First-principles data

hexagonal Y₇Ni₃ in No. 186 | DFT (r2SCAN) | magnetisation μ_0M: 0.11 T | spin polarization at E_F: 28 %
Tl3CeMn2Se6 in C2/m | r2SCAN+rVV10 | magnetisation μ_0M: 0.34 T | spin polarization at E_F: 95 %